Calculated properties

Si dangling bond with two Si and one O back bonds near the Si(001)/Al2O3 interface, 0.6 Å into the Si from interface 2, the lower (001) face of Si against Al2O3, total charge 0, reaction: Si-H + H′2 → Si-H′ + HH′ | r2SCAN + harmonic transition-state theory (remark: one path at one site in one model; only H's modes are counted; no tunnelling; the same calculation in HSE06 missed its lab check) | kinetic isotope effect on the forward rate, hydrogen over deuterium (at 125 °C) 2.7 | kinetic isotope effect on the forward rate, hydrogen over deuterium (at 400 °C) 2.3 | kinetic isotope effect on the reverse rate, hydrogen over deuterium (at 125 °C) 2.9 | kinetic isotope effect on the reverse rate, hydrogen over deuterium (at 400 °C) 2.3